DFT results

According to rigid-ion Morse (force field), Zn2SiO4 (I-42d) (+6.75% shear strain between [110] and [001]) has an energy difference ΔE with respect to the unstrained lattice of 11.82 meV atom⁻¹ and a shearing stress (τ) of 4.930 GPa.